{"formula": "ZnSiPAs", "sg": "Cc", "case": "Ga substituting for Si, 1 in 8", "xc": "GGA-PBEsol", "a [Å]": 7.758, "lattice parameter b [Å]": 7.738, "cell parameter along the c axis [Å]": 6.589, "average distance from the dopant site to its 4 nearest neighbors [Å]": 2.380, "per-atom volume change ΔV/V0 [%]": 0.563}
{"formula": "Cd2Zn3S5", "sg": "Cm", "case": "neutral Zn vacancy (site 3 of 3), 30-atom cell", "xc": "GGA-PBEsol", "average outward relaxation of the first-neighbor shell around the defect [Å]": -0.035, "largest atomic shift in the host crystal [Å]": 0.262}
{"formula": "CaZn3O4", "sg": "Amm2", "xc": "rSCAN", "calculated direct band gap [eV]": 1.639}
{"formula": "Co2Cu3", "sg": "R-3m", "xc": "MACE-MPA-0 (machine-learned potential)", "shear modulus (VRH average) [GPa]": 70.04, "Young's modulus (Voigt–Reuss–Hill average) [GPa]": 183.0, "elastic constant C11 [GPa]": 291.7, "elastic constant C12 [GPa]": 127.6, "elastic constant C13 [GPa]": 76.99, "elastic constant C33 [GPa]": 275.8}
{"formula": "SiC", "sg": "Cm", "case": "neutral V_Si (site 5 of 5), 30-atom cell", "xc": "GGA-PBE", "remark": "doubtful", "DOS near EF (about ±0.4 eV) [states/eV per atom]": 0.075}
{"formula": "InAlSb2", "sg": "P-4m2", "xc": "LDA", "calculated largest eigenvalue gap in the neighborhood of the Fermi level [eV]": 0.555, "calculated energy of the lowest unoccupied state relative to the highest occupied state [eV]": 0.555}
{"formula": "ZnSiSb2", "sg": "R3m", "case": "Ge_Si, 1 in 13", "xc": "AM05", "remark": "doubtful: it includes the strain energy of another functional's geometry", "substitution energy E_sub [eV]": -0.27}
{"formula": "CoAgCu3", "sg": "Imm2", "xc": "GGA-PBEsol", "ΔEf [eV per atom]": 0.21}
{"formula": "wurtzite ZnS", "case": "(10-10)-oriented surface, 9.8 Å film", "xc": "HSE06@PBE", "EA [eV]": 3.27, "measured": "ZnS (cubic, F-43m): electron affinity = 3.9 eV (298 K)"}
{"formula": "MgCdHgTe3", "sg": "Imm2", "case": "(010)-oriented surface, 9.2 Å film", "xc": "r²SCAN", "E_vac − E_VBM [eV]": 5.55}
{"formula": "hexagonal close-packed Pb", "case": "(0001)-oriented surface, 8.8 Å film", "xc": "LDA", "workfunction [eV]": 4.38, "measured": "Pb (Fm-3m): work function = 4 eV (photoelectric)"}
{"formula": "Na3Ag2Cl5", "sg": "Immm", "case": "(010) surface, 5.5 Å film", "xc": "r²SCAN", "calculated bandgap [eV]": 2.95}